Computed values

Formula; Symmetry; Method; Result
tetragonal RaLaFeO₄; I4mm, No. 107; r²SCAN+U; "NN Fe–O separation 1.92 angstrom; NN La–O separation 2.23 angstrom; NN Ra–O separation 2.74 angstrom"
orthorhombic Mn₂Fe₃Al₃; Immm, No. 71; DFT-r2SCAN; "minimum Fe–Fe interatomic distance 2.54 angstrom; NN Fe–Al separation 2.63 angstrom; NN Mn–Al separation 2.63 angstrom"
monoclinic C₁₃H₁₀N₂O₄; P2₁, No. 4; r²SCAN+rVV10; "NN H–N separation 1.02 angstrom; NN C–H separation 1.08 angstrom; NN C–O separation 1.22 angstrom; NN O–N separation 1.23 angstrom; minimum C–C interatomic distance 1.38 angstrom"
orthorhombic Mg₂ZnGa₂; Amm2, No. 38; DFT-r2SCAN; "NN Zn–Ga separation 2.52 angstrom; NN Mg–Zn separation 2.87 angstrom; NN Mg–Ga separation 2.88 angstrom"
rhombohedral PaSbH₂; R-3m, No. 166; DFT-r2SCAN; "NN Pa–H separation 2.25 angstrom; NN Sb–H separation 2.76 angstrom"
monoclinic Au₈Zn₂Al; C2/m, No. 12; DFT-r2SCAN; "NN Au–Al separation 2.60 angstrom; NN Au–Zn separation 2.64 angstrom"
monoclinic K₂Cu₃As₄O₁₂; C2/m, No. 12; r²SCAN+U; "NN As–O separation 1.66 angstrom; NN Cu–O separation 1.95 angstrom; NN K–O separation 2.79 angstrom"
Fe5Al; Cmmm; DFT-r2SCAN; "minimum Fe–Fe interatomic distance 2.43 angstrom; NN Fe–Al separation 2.52 angstrom"
hexagonal Pd₂Au₃In₃; P-62m, No. 189; DFT-r2SCAN; "NN Pd–In separation 2.75 angstrom; minimum Au–Au interatomic distance 2.83 angstrom"
orthorhombic Ce₃O₃S₂; Pnma, No. 62; DFT-r2SCAN; "NN Ce–O separation 2.19 angstrom; NN Ce–S separation 2.84 angstrom"
trigonal Rb₃Ag(SeO₄)₂; P-3m1, No. 164; DFT-r2SCAN; "NN Se–O separation 1.63 angstrom; NN Ag–O separation 2.47 angstrom; NN Rb–O separation 2.74 angstrom"
monoclinic La₆Co₃Ag; P2₁/m, No. 11; DFT-r2SCAN; "NN La–Co separation 2.61 angstrom; NN La–Ag separation 3.25 angstrom"
trigonal ordered Ba₀.₅Ca₀.₅AuIn; P-3m1, No. 164; DFT-r2SCAN; "NN Au–In separation 2.81 angstrom; NN Ca–Au separation 3.21 angstrom; NN Ba–In separation 3.72 angstrom"
tetragonal Pd₁₂CuZn₃; P4/mmm, No. 123; DFT-r2SCAN; "NN Pd–Cu separation 2.72 angstrom; minimum Pd–Pd interatomic distance 2.72 angstrom; NN Pd–Zn separation 2.73 angstrom"
orthorhombic Cs₃(BF₄)F₂; Cmc2₁, No. 36; DFT-r2SCAN; "NN B–F separation 1.40 angstrom; NN Cs–F separation 2.72 angstrom"
Fe5Co3; Im-3m; DFT-r2SCAN; "NN Fe–Co separation 2.46 angstrom; minimum Fe–Fe interatomic distance 2.46 angstrom"